formula, symmetry, functional, result
I3La3Pb, I4132, r2SCAN+rVV10, La 4f PDOS per atom integrated over occupied states 0.1; occupied La 4f band centre relative to EF -2.24 eV; I 5p PDOS per atom integrated over occupied states 5.2; occupied I 5p band centre relative to EF -5.00 eV
RbMnPuCl6, P-31c, r2SCAN+U, Rb 4p PDOS per atom integrated over occupied states 6.0; normalized first moment of the occupied Rb 4p projected density of states about the VBM -9.95 eV; Mn 3d PDOS per atom integrated over occupied states 5.2; normalized first moment of the occupied Mn 3d projected density of states about the VBM -3.38 eV; Pu 6d PDOS per atom integrated over occupied states 1.7; Pu 5f PDOS per atom integrated over occupied states 5.2
Ca2Sc3Sn4, P21/c, DFT (r2SCAN), Sc 3d PDOS per atom integrated over occupied states 1.8; occupied Sc 3d band centre relative to EF -1.67 eV; Sn 5s PDOS per atom integrated over occupied states 1.5; occupied Sn 5s band centre relative to EF -7.57 eV; Sn 5p PDOS per atom integrated over occupied states 3.5; occupied Sn 5p band centre relative to EF -2.22 eV
4H-BaRhO3, P63/mmc, DFT (r2SCAN), Ba 5p PDOS per atom integrated over occupied states 5.9; occupied Ba 5p band centre relative to EF -11.87 eV; Rh 4d PDOS per atom integrated over occupied states 7.0; occupied Rh 4d band centre relative to EF -3.84 eV; O 2p PDOS per atom integrated over occupied states 5.0; occupied O 2p band centre relative to EF -3.62 eV
AgCa3Ir, Fmmm, DFT (r2SCAN), Ir 5d PDOS per atom integrated over occupied states 8.8; occupied Ir 5d band centre relative to EF -1.92 eV; Ag 4d PDOS per atom integrated over occupied states 9.9; occupied Ag 4d band centre relative to EF -4.84 eV
Sn2Sr3, P4/mbm, DFT (r2SCAN), Sn 5s PDOS per atom integrated over occupied states 1.7; occupied Sn 5s band centre relative to EF -6.77 eV; Sn 5p PDOS per atom integrated over occupied states 3.8; occupied Sn 5p band centre relative to EF -1.35 eV
GeRhV, Pnma, DFT (r2SCAN), V 3d PDOS per atom integrated over occupied states 3.8; occupied V 3d band centre relative to EF -1.52 eV; Rh 4d PDOS per atom integrated over occupied states 8.4; occupied Rh 4d band centre relative to EF -3.01 eV; Ge 4s PDOS per atom integrated over occupied states 1.4; occupied Ge 4s band centre relative to EF -9.56 eV
GaNi4Yb, Cmmm, DFT (r2SCAN), Yb 5d PDOS per atom integrated over occupied states 2.2; occupied Yb 5d band centre relative to EF -3.31 eV; Yb 4f PDOS per atom integrated over occupied states 13.5; occupied Yb 4f band centre relative to EF -0.93 eV; Ni 3d PDOS per atom integrated over occupied states 8.9; occupied Ni 3d band centre relative to EF -1.80 eV
La6Si2Te3S, C2/m, r2SCAN+rVV10, Te 5s PDOS per atom integrated over occupied states 1.6; occupied Te 5s band centre relative to EF -11.75 eV; Te 5p PDOS per atom integrated over occupied states 4.4; occupied Te 5p band centre relative to EF -3.46 eV; S 3p PDOS per atom integrated over occupied states 4.6; occupied S 3p band centre relative to EF -4.40 eV
Br6LaNaRb2, P21/c, r2SCAN+rVV10, Rb 4p PDOS per atom integrated over occupied states 6.0; normalized first moment of the occupied Rb 4p projected density of states about the VBM -8.70 eV; La 5d PDOS per atom integrated over occupied states 1.6; La 4f PDOS per atom integrated over occupied states 0.2; normalized first moment of the occupied La 4f projected density of states about the VBM -0.40 eV; Br 4p PDOS per atom integrated over occupied states 5.6
Fe5Pt6W, Cmmm, DFT (r2SCAN), W 5d PDOS per atom integrated over occupied states 4.9; occupied W 5d band centre relative to EF -3.71 eV; Fe 3d PDOS per atom integrated over occupied states 6.6; occupied Fe 3d band centre relative to EF -3.28 eV; Pt 5d PDOS per atom integrated over occupied states 9.0; occupied Pt 5d band centre relative to EF -4.13 eV
K2O11Ta4, R-3c, DFT (r2SCAN), K 3p PDOS per atom integrated over occupied states 6.0; normalized first moment of the occupied K 3p projected density of states about the VBM -10.88 eV; Ta 5d PDOS per atom integrated over occupied states 2.3; normalized first moment of the occupied Ta 5d projected density of states about the VBM -3.60 eV; O 2p PDOS per atom integrated over occupied states 4.9; normalized first moment of the occupied O 2p projected density of states about the VBM -2.22 eV
NaO8P2Pu, C2/m, r2SCAN+U, Pu 6d PDOS per atom integrated over occupied states 1.5; normalized first moment of the occupied Pu 6d projected density of states about the VBM -4.51 eV; Pu 5f PDOS per atom integrated over occupied states 4.6; normalized first moment of the occupied Pu 5f projected density of states about the VBM -2.40 eV; P 3p PDOS per atom integrated over occupied states 1.0; normalized first moment of the occupied P 3p projected density of states about the VBM -5.03 eV
BiGeMg2, R3m, r2SCAN+rVV10, Bi 6p PDOS per atom integrated over occupied states 4.0; occupied Bi 6p band centre relative to EF -2.52 eV
Tl2FeRhO6, R3, r2SCAN+U, Rh 4d PDOS per atom integrated over occupied states 7.2; occupied Rh 4d band centre relative to EF -2.43 eV; O 2p PDOS per atom integrated over occupied states 4.9; occupied O 2p band centre relative to EF -3.84 eV
ordered Mg0.5Zn0.5Ag, I-4m2, DFT (r2SCAN), Ag 4d PDOS per atom integrated over occupied states 9.9; occupied Ag 4d band centre relative to EF -5.34 eV; Zn 3d PDOS per atom integrated over occupied states 10; occupied Zn 3d band centre relative to EF -7.68 eV
GeRh6Sb3Sr, P-6m2, DFT (r2SCAN), Sb 5s PDOS per atom integrated over occupied states 1.5; occupied Sb 5s band centre relative to EF -10.42 eV; Sb 5p PDOS per atom integrated over occupied states 3.3; occupied Sb 5p band centre relative to EF -4.26 eV
CuGaRhSc, F-43m, DFT (r2SCAN), Ga 4s PDOS per atom integrated over occupied states 1.2; occupied Ga 4s band centre relative to EF -7.20 eV; Ga 4p PDOS per atom integrated over occupied states 2.6; occupied Ga 4p band centre relative to EF -3.26 eV
InLa2P3Pd4, P-4m2, DFT (r2SCAN), In 5s PDOS per atom integrated over occupied states 1.2; occupied In 5s band centre relative to EF -5.78 eV; In 5p PDOS per atom integrated over occupied states 1.9; P 3p PDOS per atom integrated over occupied states 3.6; occupied P 3p band centre relative to EF -3.79 eV
GaLa2Rh3Si4, P-4m2, DFT (r2SCAN), Ga 4s PDOS per atom integrated over occupied states 1.0; occupied Ga 4s band centre relative to EF -7.52 eV; Ga 4p PDOS per atom integrated over occupied states 2.2; occupied Ga 4p band centre relative to EF -4.27 eV; Si 3p PDOS per atom integrated over occupied states 2.7; occupied Si 3p band centre relative to EF -3.40 eV
C13H9ClN4OS, P-1, r2SCAN+rVV10, N 2p PDOS per atom integrated over occupied states 3.4; normalized first moment of the occupied N 2p projected density of states about the VBM -3.64 eV; S 3p PDOS per atom integrated over occupied states 3.8; normalized first moment of the occupied S 3p projected density of states about the VBM -3.00 eV; Cl 3p PDOS per atom integrated over occupied states 5.1; normalized first moment of the occupied Cl 3p projected density of states about the VBM -3.07 eV
BeGa2La2O7, P-421m, DFT (r2SCAN), Ga 4p PDOS per atom integrated over occupied states 0.7; normalized first moment of the occupied Ga 4p projected density of states about the VBM -2.84 eV; O 2p PDOS per atom integrated over occupied states 4.9; normalized first moment of the occupied O 2p projected density of states about the VBM -1.74 eV
C17H14ClNO2, P-1, r2SCAN+rVV10, N 2p PDOS per atom integrated over occupied states 3.1; normalized first moment of the occupied N 2p projected density of states about the VBM -3.86 eV; Cl 3p PDOS per atom integrated over occupied states 5.1; normalized first moment of the occupied Cl 3p projected density of states about the VBM -3.40 eV
BaIn2O6Sr2, I4/mmm, DFT (r2SCAN), Ba 5p PDOS per atom integrated over occupied states 5.9; normalized first moment of the occupied Ba 5p projected density of states about the VBM -10.65 eV; In 5s PDOS per atom integrated over occupied states 0.6; normalized first moment of the occupied In 5s projected density of states about the VBM -5.04 eV; In 5p PDOS per atom integrated over occupied states 0.8; normalized first moment of the occupied In 5p projected density of states about the VBM -2.80 eV
Rb4P2S6·6H2O, P21/c, DFT (r2SCAN), O 2p PDOS per atom integrated over occupied states 5.0; normalized first moment of the occupied O 2p projected density of states about the VBM -4.81 eV; S 3p PDOS per atom integrated over occupied states 4.7; normalized first moment of the occupied S 3p projected density of states about the VBM -1.45 eV
NiTaTi, Fddd, DFT (r2SCAN), Ti 3d PDOS per atom integrated over occupied states 2.9; occupied Ti 3d band centre relative to EF -1.67 eV; Ta 5d PDOS per atom integrated over occupied states 4.2; occupied Ta 5d band centre relative to EF -2.10 eV; Ni 3d PDOS per atom integrated over occupied states 8.7; occupied Ni 3d band centre relative to EF -2.76 eV
LaMgNi2Zn2, P-3m1, DFT (r2SCAN), La 5d PDOS per atom integrated over occupied states 2.5; occupied La 5d band centre relative to EF -2.01 eV; La 4f PDOS per atom integrated over occupied states 0.2; occupied La 4f band centre relative to EF -1.31 eV; Ni 3d PDOS per atom integrated over occupied states 9.0; occupied Ni 3d band centre relative to EF -1.62 eV
RbNa2Cd2F7, I4/mmm, DFT (r2SCAN), Rb 4p PDOS per atom integrated over occupied states 6.0; normalized first moment of the occupied Rb 4p projected density of states about the VBM -8.14 eV; Cd 4d PDOS per atom integrated over occupied states 9.9; normalized first moment of the occupied Cd 4d projected density of states about the VBM -5.21 eV; F 2p PDOS per atom integrated over occupied states 5.8; normalized first moment of the occupied F 2p projected density of states about the VBM -1.95 eV
Ba2CaCu2O6Zn, P4/mmm, r2SCAN+U, O 2p PDOS per atom integrated over occupied states 5.3; normalized first moment of the occupied O 2p projected density of states about the VBM -2.66 eV
AgBa2P, R3m, r2SCAN+rVV10, Ba 5p PDOS per atom integrated over occupied states 6.0; normalized first moment of the occupied Ba 5p projected density of states about the VBM -12.70 eV; Ag 4d PDOS per atom integrated over occupied states 9.9; normalized first moment of the occupied Ag 4d projected density of states about the VBM -3.80 eV; P 3p PDOS per atom integrated over occupied states 4.9; normalized first moment of the occupied P 3p projected density of states about the VBM -0.39 eV
Ca8PtSn2, C2/m, DFT (r2SCAN), Pt 5d PDOS per atom integrated over occupied states 9.5; occupied Pt 5d band centre relative to EF -3.05 eV; Sn 5s PDOS per atom integrated over occupied states 1.7; occupied Sn 5s band centre relative to EF -7.40 eV; Sn 5p PDOS per atom integrated over occupied states 4.5; occupied Sn 5p band centre relative to EF -1.97 eV
Ta2Se, C2/m, DFT (r2SCAN), Ta 5d PDOS per atom integrated over occupied states 4.1; occupied Ta 5d band centre relative to EF -2.65 eV; Se 4p PDOS per atom integrated over occupied states 4.3; occupied Se 4p band centre relative to EF -5.39 eV